Crystal & Space group & Functional & Remark & Formation energy from the elements [eV atom⁻¹] \\
\hline
Cd1 Li1 O2 Rb1 & P3m1 & MS-PBEl & doubtful: the cell isn't fully relaxed & -1.20 \\
Ba2 Bi1 O6 Ta1 & R3̄ & SevenNet-0 (machine-learned potential) & - & -2.59 \\